Computed values

Calculations on BiBr₆Cs₂Tl [P4/mmm] (67% unlike-species pairs, P4/mmm ordering) with PET-OMAD-S (machine-learned potential) yield an energy per atom referenced to the Fm3̄m atomic arrangement of 38.89 meV atom⁻¹.
Calculations on BaCaO₆Ti₂ [P4/mmm] (33% unlike-species pairs, P4/mmm ordering) with PBE0 (remark: doubtful: it includes the strain energy of another functional's geometry) yield an energy per atom referenced to the Fm3̄m atomic arrangement of -16.82 meV atom⁻¹.